DFT results

DFT (r2SCAN) predicts that Au8Al2Sn in C2/m has a shortest Au–Al bond length of 2.59 Å and a shortest Au–Sn bond length of 2.89 Å.
DFT (r2SCAN) gives MnV₈ in I4/mmm a shortest V–Mn bond length of 2.52 Å and a minimum V–V interatomic distance of 2.56 Å.
r²SCAN+rVV10 gives C₁₇H₁₇N₃O₃ in P1̄ a shortest H–N bond length of 1.03 Å, a shortest C–H bond length of 1.08 Å, a shortest C–O bond length of 1.23 Å, a shortest C–N bond length of 1.28 Å and a minimum C–C interatomic distance of 1.38 Å.
r²SCAN+rVV10 predicts that K2AgVS4 in Fddd has a shortest V–S bond length of 2.17 Å, a shortest Ag–S bond length of 2.50 Å and a shortest K–S bond length of 3.23 Å.
DFT (r2SCAN) gives Sr2Pd3SnAs4 in P-4m2 a shortest Pd–As bond length of 2.50 Å, a shortest Sn–As bond length of 2.76 Å and a shortest Sr–As bond length of 3.32 Å.
DFT (r2SCAN) gives PrPdSb in P63/mmc a shortest Pd–Sb bond length of 2.65 Å and a shortest Pr–Pd bond length of 3.35 Å.
DFT (r2SCAN) predicts that Ir₂MgGe₂ in P4/nmm has a shortest Ir–Ge bond length of 2.42 Å and a shortest Mg–Ge bond length of 3.03 Å.
r²SCAN+rVV10 gives C₁₄H₂₆Cl₈Cu₂N₄O₂ in P1̄ a shortest Cu–Cl bond length of 2.26 Å.